formula	symmetry	case	method	remark	result
Al4Ca	I4/mmm	Al vacancy, the 4d Al site	RPBE + defect scattering theory	not checked against measurements; a host atom left its site as it relaxed	orientationally averaged specific residual resistivity (dilute limit) 19.8 μΩ cm per at.%
gas-phase ion-pair formation e⁻ + Nb(NtBu)(OH)2 → Nb(NtBu)(OH)⁺ + OH⁻ + e⁻	-	-	B2GP-PLYP-D3(BJ)//ωB97X-D3(BJ)	not checked against measurements	thermochemical threshold at 0 K 9.80 eV
amorphous indium gallium zinc oxide with an atomic ratio of In:Ga:Zn = 1:3:6	-	O atom (bonded to 1 Ga and 3 Zn; 2.76 Å from the defect) at an O vacancy (charge +2; the missing O was bonded to 2 Ga and 2 Zn; nearest metals Zn at 2.4 Å, Ga at 2.4 Å, Zn at 2.5 Å, Ga at 3.0 Å and Zn at 3.1 Å)	HSE06 on r2SCAN geometries	such values missed their lab check; a learned potential made the glass; the sign means little, as η is near 1	C_Q (e²qQ/h) of ¹⁷O -3.11 MHz
interstitial H near the interface of amorphous ZrO2 on amorphous Al2O3	-	2.2 Å into the amorphous Al2O3 from interface 1, bonded to 1 O at charge +1, bonded to 1 Al at charge -1	TASK	one site in one model; the H stays a proton, with its electrons on the stack's own atoms; the same calculation in HSE06 missed its lab check	spacing of the (q/q−1) and (q+1/q) charge transition levels, U_eff = ε(q/q−1) − ε(q+1/q), at q = 0 -0.93 eV
bare Mo(110)	-	reaction MoO2(acac)2 → C10H13MoO6* + H* (by C-H scission; MoO2(acac)2 = bis(acetylacetonato)dioxomolybdenum) at a full inhibitor layer of acetylacetone (enol) (bound by Hacac → C5H7O2* + ½ H2; 3.3 per nm²), less one molecule per cell,, 1.54 nm² cell	r2SCAN+rVV10	not checked against measurements; the inhibitors move aside, over an unknown barrier	ΔETS (vs. separated reactants) -2.33 eV; activation energy Ea referenced to the adsorbed state 0.62 eV; shift of the transition-state energy by the inhibitor, inhibited less uninhibited surface, each at its best site 4.21 eV; adsorbed-product state energy with respect to the isolated reactants -3.04 eV
hexagonal tantalum nitride	P-6m2	oxygen trapped by the nitrogen vacancy, O next to 6 Ta and 8 N, including the vacancy's formation, O taken from O2 gas, removed N referred to the pure element	r2SCAN	not checked against measurements	E_sol (no ZPE) -0.70 eV; ZPE-corrected solution energy -0.67 eV
wurtzite aluminum nitride	P6₃mc	point defect Ge_N, charge +2, spin 3/2, about C3v symmetry, nucleus: Al with 3 N at 1.84 Å and 1 Ge at 2.40 Å, 2.4 Å from the atom with the most spin, mean of 3 alike	HSE06	-	²⁷Al quadrupolar coupling constant 17.5 MHz; EFG asymmetry parameter η 0.05; Voronoi spin population of the atom 0.165 electrons; s contribution to the site's PAW-sphere spin magnetisation 0.006 electrons; Np↑ − Np↓ in the atom's PAW sphere 0.041 electrons; Nd↑ − Nd↓ in the atom's PAW sphere 0.021 electrons
the aqueous conversion of C2H6O7P2²⁻ (singlet, protonated at alcohol O and phosphoryl O ×2) to C2H6O7P2²⁻ (singlet, closed by a hydrogen bond from an acidic OH to another of its oxygens, protonated at alcohol O and phosphoryl O ×2)	-	ligand, in any protonation state: 1-hydroxyethane-1,1-diphosphonate	r2SCAN-D4/SMD//B3LYP-D4 with no outer waters	not checked against measurements	standard Gibbs free energy change at 25 °C -20.1 kJ/mol
monoclinic gallium oxide	-	Fe_Ga-Hᵢ associate, charge +1, at a 6-fold site of Ga, Cs symmetry	RPBE at r2SCAN's lattice	-	bond length r(H–O) in the defect centre 1.063 Å; d(H···O) from the defect H to the closest acceptor it faces 1.43 Å
amorphous indium-zinc oxide (1:5 In:Zn)	-	O atom (bonded to 1 In and 3 Zn; 3.57 Å from the defect) at an O vacancy holding two H (charge 0; as two H on metals; the missing O was bonded to 1 In and 3 Zn; nearest metals Zn at 2.0 Å, Zn at 2.1 Å, In at 2.4 Å, Zn at 2.6 Å and Zn at 2.6 Å)	r2SCAN	such values missed their lab check; a learned potential made the glass	C_Q (e²qQ/h) of ¹⁷O -2.80 MHz; EFG asymmetry parameter η 0.40
a-SiO₂ (normal density, bond-switching model)	-	one CO molecule, at one cell's bottleneck, in a ring of 7 Si and 7 O atoms, centred 2.18 Å from the nearest atom of the undisturbed glass, closest contact C to O 2.46 Å, at the transition state	r2SCAN+rVV10	the glass is a bond-switching model	Bader charge q_mol of the molecule -0.04 e; molecular bond length d 1.139 Å; greatest distance moved by any atom of the glass 0.52 Å; glass deformation energy E_def 0.44 eV
zircon-type hafnium silicate	-	point defect Ga_Si, with the pure elements as reservoirs	rev-vdW-DF2 with HSE06 band edges	not checked against measurements	E_form (EF at midgap) 3.67 eV; favored charge state for the Fermi level at the gap center -1 e
an adlayer of acac on Al-terminated RuAl(100)	-	1.07 nm² cell, acac: acetylacetonate	r2SCAN+rVV10//rev-vdW-DF2	not checked against measurements	adsorbate formation energy, averaged over all adsorbates at 0.9/nm², with respect to CH₄(g), H₂O(g) and H₂(g) 3.69 eV; adsorbate formation energy, averaged over all adsorbates at 2.8/nm², with respect to CH₄(g), H₂O(g) and H₂(g) 3.40 eV; adsorbate formation energy, averaged over all adsorbates at 3.7/nm², with respect to CH₄(g), H₂O(g) and H₂(g) 3.89 eV
aqueous cleavage of the Si-Si bond of Si(OSiH3)3-SiH3 (a cluster model of silicon under its native oxide) by water	-	3 further explicit waters, in pure water, associative path	ωB97M-V/C-PCM//B3LYP-D4	this method missed its lab check	Gibbs energy at 25 °C of the third reaction intermediate (bond broken, new group bonded to the center) minus that of the separated reactants 96.6 kJ/mol; G_rel of the product complex (25 °C, reference: infinitely separated reactants) -93.0 kJ/mol
diamond cubic silicon	-	Ga_Si-Se_Si associate, charge +1, atom: Se with 3 Si at 2.46 to 2.47 Å and 1 Ga at 2.65 Å, part of the defect	r2SCAN ΔSCF	such values missed their lab check, which had only other elements; one k-point can split like atoms by about 0.3 eV; less sure, as charge may have moved towards the hole	Se 3d XPS chemical shift vs. Se on the Si site (q = 0) 0.80 eV; final-state contribution to the Se 3d core-level shift relative to Se on the Si site in charge state 0 0.19 eV
(101) twin boundary in monoclinic HfO₂	-	-	PBEsol	not checked against measurements	grain-boundary energy, γGB 0.603 J/m2
a-InGaZnO₄ (low density, 5.24 g/cc)	-	O atom (bonded to 1 In and 2 Ga; 3.06 Å from the defect) at an O vacancy holding one H (charge +1; as H on metal; the missing O was bonded to 2 Ga and 1 Zn; nearest metals Ga at 1.8 Å, Ga at 2.1 Å, Zn at 2.7 Å, In at 3.6 Å and In at 3.9 Å)	HSE06 on r2SCAN geometries	such values missed their lab check; a learned potential made the glass	C_Q (e²qQ/h) of ¹⁷O -4.35 MHz
Cu₂O(100) slab with 5.6 bridge-bonded OH per nm² (native Cu oxide model)	-	HfCl4 adsorbed on a full inhibitor layer of 3-hexyne (bound by hexyne + H* → C6H11*; 2.8 per nm²), 1.43 nm² cell	transition-state theory on r2SCAN+rVV10	not checked against measurements; it binds more strongly between the inhibitors; with estimated vibrations	log10 of the molecular desorption rate constant in s⁻¹ at 150 °C 0.0
Hf₀.₅Zr₀.₅O₂:C (12.5 cat%) in the monoclinic P21/c phase	-	stress-free, one quasi-random Hf14Zr14C4O64 cell	r2SCAN	not checked against measurements	energy difference from the polar Pca2_1 phase, E − E(Pca2_1) -44.3 meV per formula unit
diamond (carbon)	-	point defect Au_C, charge -1, 2 unpaired electrons, no free-carrier scattering, 1e20 defects/cm³	PBEsol (partly with r2SCAN force constants) + T-matrix and Boltzmann transport	the same calculation in r2SCAN missed its lab check on dopants that give free carriers; leaves out scattering by the defect's spin or reorientation; rough, as its spin state depends on the k-points	phonon thermal conductivity at 300 K with the defect's mass mismatch but unchanged force constants 491 W m⁻¹ K⁻¹; LTC at 300 K with the defect modelled solely by changes in interatomic force constants 370 W m⁻¹ K⁻¹
zb-AlN:Mg,Zr with Mg on 8.33% and Zr on 8.33% of cation sites	-	stress-free, one quasi-random Al40Mg4Zr4N48 cell	r2SCAN	not checked against measurements	energy referenced to the wurtzite polymorph 55.5 meV per formula unit
anatase TiO₂:Y,F (2 Y replacing Ti, 2 F replacing O, 8-formula-unit cell)	-	lowest arrangement found, stress-free	LDA	the same calculation in r2SCAN+rVV10 missed its lab check; the rutile cell is partly reconstructed; the anatase cell is partly reconstructed; these methods wrongly put other TiO2 phases below rutile	relative phase energy E − E(rutile) -140.6 meV per formula unit
interstitial F in amorphous In-Ga-Zn-O with an In:Ga:Zn atomic ratio of 10:1:1	-	at a site where it rests at charge -1 as a fluoride ion, with F bonded to In at 2.26 Å, In at 2.31 Å, Fermi level at the conduction band minimum, against ½F2	HSE06 (relaxed in HSE06)	a learned potential made the glass; not checked against measurements; one site in one model; the glass itself moved as HSE06 relaxed it	energy of formation for charge state -1 -3.39 eV
neutral Al atom interacting with a neutral Y atom in vacuum	-	lowest electronic state found, relative to the separate atoms	scalar-relativistic PBE0	not checked against measurements	pair potential V(r) at r = 0.2 Å 9527.3 eV; pair potential V(r) at r = 0.25 Å 5892.2 eV; pair potential V(r) at r = 0.3 Å 3836.4 eV; pair potential V(r) at r = 0.35 Å 2628.6 eV; pair potential V(r) at r = 0.4 Å 1884.7 eV; pair potential V(r) at r = 0.45 Å 1395.5 eV